| Formula | Symmetry | Case | Functional | Remark | Result |
|---|---|---|---|---|---|
| monoclinic sodium hydroxide | P2$_1$/m | (001) plane strained biaxially by +2% | PET-MAD-S 1.6 (machine-learned potential) | doubtful: it relaxed to a cell whose proportions differ from the given one's by over 8% | energy relative to the unstrained cell 1.955 meV/atom; mean in-plane stress, positive in tension 1.150 GPa |
| C | - | sheet, +4.8% uniaxial strain in its plane, at right angles to a shortest lattice vector, other dimensions held | GGA-PBEsol | without LO-TO splitting | highest zone-center phonon 1491 cm-1 |
| Mo$_2$TeS$_3$ | Cm | under uniaxial strain of +3% in the [001] direction | optB88-vdW | - | hole mass (harmonic mean over directions) 0.848 m_e |
| BaAl$_4$ | I4/mmm | (001) plane strained biaxially by +1.5% | PET-MAD-S 1.6 (machine-learned potential) | - | lowest optical phonon at the zone centre (negative if imaginary) 96.07 cm⁻¹ |
| WTiSi$_2$ | Pmm2 | (001) plane strained biaxially by +2% | TPSS | - | density of states within about 0.2 eV of the Fermi level 0.398 states/eV per atom; mean Fermi velocity 6.065 10⁵ m/s |
| WTiO$_4$ | P2$_1$/c | ε = +2% along [100], all other strain components zero | GGA-PBE | - | mean distance to the nearest neighbour 2.001 Å; shortest distance from Ti to its first shell of neighbours 2.026 Å; longest distance from Ti to its first shell of neighbours 2.065 Å |
| Zr$_2$CoRuNi$_2$Si$_4$ | C222 | - | GGA-PBE | - | density 6.689 g/cm³; mean distance to the nearest neighbour 2.399 Å; lattice constant a 5.366 Å; lattice constant b 9.866 Å; lattice constant c 5.367 Å; mean distance from the Co site to its 4 nearest neighbours 2.252 Å |
| MgBe$_2$As$_2$ | P$\bar{3}$m1 | - | r2SCAN+D4 | - | volume 15.7 Å³/atom |
| CoCu | P$\bar{6}$m2 | - | GGA-PBE | doubtful: it includes the strain energy of another functional's geometry | formation energy 0.16 eV/atom |
| MgZn$_4$O$_5$ | P6$_3$mc | - | MACE-MPA-0 (machine-learned potential) | - | elastic Debye temperature 420.8 K |
| GdYTe$_2$ | P$\bar{6}$m2 | - | SevenNet-l3i5 (machine-learned potential) | - | formation energy -1.38 eV/atom |
| LaYTi$_2$O$_6$ | P4/mmm | - | GGA-PBE | - | density 5.788 g/cm³; mean distance to the nearest neighbour 2.119 Å; lattice constant a 5.548 Å; lattice constant c 3.910 Å; mean distance from the Ti site to its 6 nearest neighbours 1.960 Å |